{"formula": "a single Co adatom on Rh(111) with a quarter monolayer of C", "xc": "PBEsol", "remark": "the added element's arrangement is assumed", "distance to the nearest C atom (at its lowest site) [Å]": 1.78, "height above the clean surface's outermost atom (at its lowest site) [Å]": 0.92, "Bader charge (at its lowest site) [e]": 0.55, "magnitude of its Hirshfeld spin moment (at its lowest site) [μB]": 0.82}
{"formula": "one adsorbed Si atom on the bare (100) surface of TiC", "xc": "r2SCAN+rVV10", "distance to the nearest C atom (at the easiest hop's saddle) [Å]": 1.89, "height above the clean surface's outermost atom (at the easiest hop's saddle) [Å]": 1.74, "Bader charge (at the easiest hop's saddle) [e]": 0.63, "magnitude of its Hirshfeld spin moment (at the easiest hop's saddle) [μB]": 0.18}